3C-SiC in F-43m, N on C's site next to a vacancy of Si, 3C polytype, charge -1, spin 1, about C3v symmetry, nucleus: Si with 4 C at 1.88 to 1.89 Å, 4.66 Å from the atom with the most spin, mean of 6 alike by r2SCAN on HSE06 geometries (remark: the isotropic part lacks core polarization) -> isotropic ²⁹Si hyperfine coupling a -1.96 MHz, axial ²⁹Si hyperfine coupling b (A∥ = a + 2b) -0.45 MHz